rhombohedral CdZn4Te5 [#160] was studied in PET-OMAD-S (machine-learned potential), where its E_f equals -0.4 eV/atom.